Calculated properties

1. amorphous InGaZnO4, O atom (bonded to 2 In and 1 Zn; 3.17 Å from the defect) at an O vacancy (charge 0; the missing O was bonded to 1 In, 1 Ga and 1 Zn; nearest metals Zn at 1.6 Å, Ga at 1.9 Å, In at 1.9 Å, Ga at 2.6 Å and Ga at 3.0 Å): r²SCAN (remark: such values missed their lab check; a learned potential made the glass) ¹⁷O quadrupolar coupling constant C_Q 5.74 MHz, electric-field-gradient (EFG) asymmetry η 0.49